Simulation summary

CaSiN$_2$ in P2$_1$/c was studied in r²SCAN, where its V$_{zz}$(Ca) equals -3.63 ×10²¹ V/m², its asymmetry parameter η of the Ca EFG tensor equals 0.63, its absolute value of eQV_zz/h at the calcium nucleus equals 3.58 MHz, its highest Ca NQR frequency equals 0.734 MHz, its V$_{zz}$(Si) equals 2.27 ×10²¹ V/m² and its asymmetry parameter η of the Si EFG tensor equals 0.55.

Within r²SCAN, tantalum iron silicide (Ta$_4$FeSi) in P4/mcc is found to have an elastic modulus c$_{11}$ of 365 GPa, an elastic modulus c$_{12}$ of 143 GPa, an elastic modulus c$_{13}$ of 139 GPa, an elastic modulus c$_{33}$ of 397 GPa, an elastic modulus c$_{44}$ of 128 GPa and an elastic modulus c$_{66}$ of 132 GPa.

Within r²SCAN, B2 ScCo (remark: metallic, and in good metals electrons carry most of the heat) is found to have a ratio of bulk modulus to shear modulus of 1.52, a longitudinal elastic wave velocity (v$_l$) of 5.83 km/s, a shear-wave speed c$_s$ of 3.45 km/s, an average sound velocity of 3.82 km/s, a Debye temperature of 457 K and a minimum lattice contribution to the thermal conductivity of 1.1 W/(m·K). When it is measured, the Debye temperature is 446 K (CsCl type, calorimetric, extrapolated to 0 K).

Within r2SCAN+U, monoclinic NaCo2(SeO4)2(OH)·H2O in Cm is found to have a d$_{NN}$(H–O) of 0.97 Å, a d$_{NN}$(Se–O) of 1.62 Å, a d$_{NN}$(Co–O) of 2.01 Å and a d$_{NN}$(Na–O) of 2.41 Å.

Within r²SCAN, PrCrO$_4$Cl in C2/m is found to have a cell volume per atom of 18 Å3/atom.

rhombohedral CeTl2I6 in R-3 was studied in r2SCAN+rVV10, where its bulk modulus K equals 12 GPa.

rocksalt RbBr was studied in r2SCAN+rVV10, where its elastic modulus c$_{11}$ equals 40.4 GPa, its elastic modulus c$_{12}$ equals 3.5 GPa and its elastic modulus c$_{44}$ equals 3.6 GPa. In experiments on it, the C11 is 31.4 GPa (NaCl type, single crystal, 298 K), the C12 is 5 GPa (cubic, single crystal, 300 K) and the C44 is 3.85 GPa (rock salt, single crystal).

strontium gallium zirconium oxide (Sr$_3$Ga$_2$ZrO$_8$) in P$\bar{3}$m1 was studied in r²SCAN, where its mean Bader charge on strontium atoms equals 1.63 e, its mean Bader charge on gallium atoms equals 1.89 e, its mean Bader charge on zirconium atoms equals 2.64 e and its mean Bader charge on oxygen atoms equals -1.41 e.

CdP4O11 in P-1 was studied in r2SCAN shifted to the HSE06 gap, where its RI (long-wavelength limit) equals 1.58, its high-frequency dielectric constant ε$_∞$ equals 2.49, its 589 nm refractive index equals 1.59, its long-wavelength Δn equals 0.019, its Δn at 589 nm equals 0.020 and its Abbe number V$_d$ equals 77.

Sc$_3$Mg$_2$Ru intermetallic in P4/mmm was studied in r²SCAN, where its Sc 3d projected DOS at the Fermi level (states/eV per Sc atom) equals 0.54 and its Ru 4d projected DOS at the Fermi level (states/eV per Ru atom) equals 0.097.

Within r²SCAN, Sc$_3$ZrPt$_2$ intermetallic in Pmc2$_1$ is found to have a V$_{zz}$(Zr) of -3.38 ×10²¹ V/m², an asymmetry parameter η of the Zr EFG tensor of 0.66, an absolute value of eQV_zz/h at the zirconium nucleus of 14.4 MHz and a highest Zr NQR frequency of 4.03 MHz.

Within r2SCAN+U, actinium nickel aluminum oxide (Ac$_4$NiAl$_3$O$_{12}$) in I4/mmm is found to have a conduction-band density-of-states effective mass of 8.8 m_e, a conduction band effective density of states N$_c$ at 300 K of 6.6e+20 per cm³, an energy offset of the next same-spin conduction band of 1.84 eV, a m$_h$* of 2.4 m_e, a hole density-of-states effective mass of 3.7 m_e and a valence band effective density of states N$_v$ at 300 K of 1.8e+20 per cm³.

SrGeS3 in C2/m was studied in r2SCAN+rVV10, where its conduction-band density-of-states effective mass equals 3.4 m_e, its conduction band effective density of states N$_c$ at 300 K equals 1.6e+20 per cm³, its CB1–CB2 separation equals 0.14 eV, its m$_h$* equals 1.1 m_e, its hole density-of-states effective mass equals 1.0 m_e and its valence band effective density of states N$_v$ at 300 K equals 2.6e+19 per cm³.

Within r2SCAN+U, bismuth copper chromium oxide (BiCuCr$_2$O$_8$) in I$\bar{4}$m2 is found to have an ab-plane hole mass of 10 m_e and a m$_h$* along c of 43 m_e.

Within r2SCAN+rVV10, lanthanum gallium selenide (LaGaSe$_2$) in Pmc2$_1$ is found to have a bulk modulus K of 65 GPa.

Li3CrPu3S8 in R-3m was studied in r²SCAN, where its d$_{NN}$(Cr–S) equals 2.48 Å, its d$_{NN}$(Li–S) equals 2.69 Å and its d$_{NN}$(Pu–S) equals 2.74 Å.

Zn3(AsO4)2 in P21/c was studied in r²SCAN, where its V$_{zz}$(As) equals -2.58 ×10²¹ V/m², its asymmetry parameter η of the As EFG tensor equals 0.62, its absolute value of eQV_zz/h at the arsenic nucleus equals 19.4 MHz and its highest As NQR frequency equals 10.3 MHz.

Within r²SCAN, LaYPdAu intermetallic in F$\bar{4}$3m is found to have a density of states at the Fermi level of 0.74 per eV per atom.

NbPN$_3$ in Amm2 was studied in r²SCAN, where its elastic modulus c$_{11}$ equals 470 GPa, its elastic modulus c$_{12}$ equals 87.0 GPa, its elastic modulus c$_{13}$ equals 132 GPa, its elastic modulus c$_{22}$ equals 393 GPa, its elastic modulus c$_{23}$ equals 167 GPa and its elastic modulus c$_{33}$ equals 248 GPa.

MgPdAu$_4$ intermetallic in C2/m was studied in r²SCAN, where its Fermi-level density of states g(E$_F$) in the presence of SOC equals 0.29 per eV per atom.

Within r2SCAN+rVV10, cesium cadmium aluminum chloride (CsCdAlCl$_6$) in P312 is found to have an ab-plane hole mass of 5.8 m_e and a m$_h$* along c of 35 m_e.

Within HSE, calcium ruthenium oxide (Ca$_2$Ru$_2$O$_7$) in Ima2 is found to have a calculated energy band gap of 1.7 eV.

Within r²SCAN, niobium copper carbide (Nb$_3$CuC) in Cmcm is found to have a real dielectric function ε$_1$(633 nm) of 0.62 and an imaginary part of the dielectric function at 633 nm of 26.

Within r²SCAN, Au3Sn5Sb in P2/m is found to have a ρλ along the worst axis of 36.4 ×10⁻¹⁶ Ω m².

Ca$_3$Cu$_4$Sn$_4$ intermetallic in C2/m was studied in r²SCAN, where its reflectance at 450 nm equals 40 %, its reflectance at 550 nm equals 50 %, its reflectance at 633 nm equals 53 % and its reflectance at 650 nm equals 53 %.

CuBSe$_2$ in Pna2$_1$ was studied in r²SCAN, where its modulus of elasticity in shear equals 55.6 GPa, its E-modulus equals 140 GPa, its Poisson's ratio σ equals 0.26, its crystallographic density D$_x$ equals 5.69 g/cm3, its incompressibility K equals 96.3 GPa and its A$_U$ equals 0.16.

Within r²SCAN, Fe$_8$Ni intermetallic in I4/mmm is found to have a mean Bader charge on iron atoms of 0.05 e and a mean Bader charge on nickel atoms of -0.41 e.

ThCu2In in P63/mmc was studied in r²SCAN, where its spectral width of the indefinite-permittivity range equals 0.00 eV and its mean interband ε″ (800–2500 nm) equals 35.

copper cobalt gallium sulfide (CuCo$_4$GaS$_8$) in F$\bar{4}$3m was studied in r²SCAN, where its number of 4p electrons per gallium atom in filled states equals 1.7, its number of 3p electrons per sulfur atom in filled states equals 4.6 and its S 3p-band center vs. VBM (occupied states) equals -3.86 eV.

Within r²SCAN, SrCu$_4$Sn intermetallic in F$\bar{4}$3m is found to have a conduction-band density-of-states effective mass of 0.38 m_e, a conduction band effective density of states N$_c$ at 300 K of 6e+18 per cm³, a CB1–CB2 separation of 3.11 eV, a m$_h$* of 0.42 m_e, a hole density-of-states effective mass of 2.0 m_e and a valence band effective density of states N$_v$ at 300 K of 6.9e+19 per cm³.

Within r2SCAN+U, potassium magnesium neptunium chloride (KMgNpCl$_6$) in P$\bar{3}$1c is found to have a volume magnetization μ$_{0M}$ of 0.17 T.

rubidium copper tungsten sulfide (RbCuWS$_4$) in P2$_1$/m was studied in r2SCAN+rVV10, where its enthalpy of formation equals -0.8 eV atom⁻¹.